## YHfGe2N5 (space group P21/m, #11)
DFT-r2SCAN results
computed least direct gap: 1.57 eV

## SmAgUO5 (space group P-1, #2)
DFT-r2SCAN results
remark: 4f levels left out
computed least direct gap: 1.56 eV